DFT results

Na3Ce2InS6 [C2/m] was studied in DFT-r2SCAN, where its average Bader charge of Na equals 0.87 e, its average Bader charge of Ce equals 1.88 e, its average Bader charge of In equals 1.44 e and its average Bader charge of S equals -1.30 e.

Cs4WF10 [I4, No. 79] was studied in DFT-r2SCAN, where its calculated direct gap E_g^dir equals 2.51 eV and its calculated band-gap energy (incl. SOC) equals 2.46 eV.